Computed values

- 4H-silicon carbide, Be substitutional on Si, 4H polytype, -2 charge state, Si site with 4 C neighbors at 1.89–1.90 Å: r²SCAN (remark: such values missed their lab check; the frozen core may make Si's shifts 10 to 20% too large) Si 2p core-electron binding energy shift ΔCEBE referenced to defect-free bulk (initial-state model, mean of 11 atoms at a distance of 3.0 Å from the defect centre) -0.96 eV
- monoclinic zirconium dioxide [P2₁/c], Se substitutional on O, on O bonded to 3 Zr at 2.09 Å on average, magnetization 0 μB per cell at charge +8 and 1 μB per cell at charge +7: DD-r2SCAN (remark: it has rearranged away from the named sites; one charge is never the lowest (negative U); an unsure charge correction; such barriers missed their lab check, and real ones can be far lower) activation barrier for capture of an electron at charge +8, Marcus model 0.66 eV
- underdense amorphous InGaZnO₄ of density 5.24 g/cm³, In atom (neighbours O at 2.05, 2.12, 2.23 and 2.26 Å; nearest metal Ga at 3.11 Å; 2.0 Å from the defect) with the most spin in its sphere at an O vacancy with one H 3.9 Å away (charge 0; as H on metal; the missing O was bonded to 1 In, 2 Ga and 1 Zn; the metals nearest to the vacant site are In at 2.0 Å, Zn at 2.3 Å, Zn at 2.4 Å, In at 2.6 Å and Zn at 3.5 Å): LAK on r2SCAN geometries (remark: a learned potential made the glass; it may ionize in a larger cell; this form is never the stable one in HSE06) s contribution to the local spin moment in the PAW sphere 0.115 electrons, p-projected spin density integrated over the atomic PAW sphere 0.067 electrons, local d spin magnetization in the PAW sphere -0.002 electrons
- gaseous WCl3Br, name: bromotrichlorotungsten: G0W0@ωB97X-D3(BJ)//ωB97X-D3(BJ) (remark: not checked against measurements) E_B of occupied level 7 (numbered from the HOMO, degenerate levels grouped) 12.8 eV, E_B of occupied level 8 (numbered from the HOMO, degenerate levels grouped) 13.1 eV, E_B of occupied level 9 (numbered from the HOMO, degenerate levels grouped) 13.1 eV, E_B of occupied level 10 (numbered from the HOMO, degenerate levels grouped) 13.4 eV, E_B of occupied level 11 (numbered from the HOMO, degenerate levels grouped) 13.9 eV, E_B of occupied level 12 (numbered from the HOMO, degenerate levels grouped) 14.5 eV
- amorphous In-Ga mixed oxide with a molar In-to-Ga ratio of 3:1, O atom (bonded to 3 In and 1 Ga; 2.59 Å from the defect) at interstitial H (charge +1; as a hydroxyl; nearest metals Ga at 2.4 Å, In at 2.6 Å, In at 2.7 Å, In at 2.8 Å and In at 3.1 Å): r²SCAN (remark: such values missed their lab check; a learned potential made the glass) ¹⁷O quadrupolar coupling constant C_Q 2.27 MHz, electric-field-gradient (EFG) asymmetry η 0.42
- aqueous oxidation of the Si-Si bond of SiH3-SiH3 (a cluster model of silicon) by H2O2 with HCl, 3 extra explicit H2O, preassociated etchant at 1 mol/L, multistep oxidation: ωB97M-V/SMD//B3LYP-D4 (remark: this method missed its lab check) electronic energy change on forming the reactant complex from the isolated reactants -12.1 kJ/mol, electronic energy of INT (adduct) relative to infinitely separated reactants 92.3 kJ/mol, electronic energy of the second transition state relative to the separated reactants (Si-O forms, Si-Si breaks and O-O breaks) 97.1 kJ/mol, electronic energy ΔE of the product complex referenced to the free reactants -532.6 kJ/mol
- amorphous In-Ga oxide (In:Ga = 2:1), O atom (bonded to 2 In and 1 Ga; 3.08 Å from the defect) at an O vacancy (charge 0; the missing O was bonded to 1 In and 2 Ga; nearest metals In at 1.5 Å, Ga at 1.9 Å, In at 3.2 Å, Ga at 3.2 Å and Ga at 3.4 Å): LAK on r2SCAN geometries (remark: such values missed their lab check; a learned potential made the glass; includes a lasting rearrangement of the glass) ¹⁷O quadrupolar coupling constant C_Q 4.31 MHz
- interstitial H near the interface of SiO2 on Si0.75Ge0.25(110) strained to Si, 0.4 Å into the amorphous SiO2 from interface 1, bonded to 1 Si at charge +1, bonded to 1 Si at charge -1, Fermi level at the VBM of Si0.75Ge0.25, against H2 molecules: HSE (remark: one site in one model; not checked against measurements) formation energy of the defect with charge q = +1 0.52 eV, formation energy of the defect with charge q = 0 1.56 eV
- amorphous SiO2 of ordinary density, built by bond switching, reaction Si-O + HBr → Si-Br + H-O of one molecule with one Si-O bond, at one 1.62 Å bond picked for a low transition state, with the attacked Si bonded to 4 O, and the leaving O to 2 Si at an angle of 122° to the bond, with the molecule beside it, before it reacts: r2SCAN+rVV10 (remark: the glass is a bond-switching model) Bader atomic charge Q of the attacked silicon centre 3.26 e, AIM charge on the departing oxygen atom -1.61 e, Bader effective charge of the Br atom originating from the molecule -0.21 e, transferred-H Bader charge 0.24 e
- GaN(101̄0) with coadsorbed NH₂ and H, one on each first-layer Ga and N atom, respectively, Ga atom (in C2H6Ga; bonded to 2 C, and to 2 N of the surface) of the adsorbed product of the step N-H* + GaMe3 → N-GaMe2* + CH4, 1.01 nm⁻² coverage: r2SCAN on r2SCAN+rVV10 geometries (remark: the product may have lower forms) Bader charge on Ga in the ground state 1.41 e, Bader charge of Ga with the core hole (hole charge included) 1.69 e, number of electrons gained by the adsorbate on core-hole formation from Bader analysis, which overestimates the charge transfer 0.35
- insertion reaction WF₆ + SiHCl → W(SiHClF)F₅ in the gas phase: PW6B95-D3(BJ)//ωB97X-D3(BJ) (remark: the same calculation in ωB97M-V missed its lab check on transition metals' reaction enthalpies) enthalpy of reaction at 298 K -166.5 kJ/mol
- cubic diamond (carbon), substitutional Zn, charge 0, spin 1, about C2v symmetry, nucleus: Zn with 4 C at 1.78 to 1.84 Å, part of the defect, 1.84 Å from the atom with the most spin: r2SCAN on HSE06 geometries ⁶⁷Zn quadrupolar coupling constant C_Q -72.9 MHz, site spin magnetisation (Voronoi-cell integration) 0.243 electrons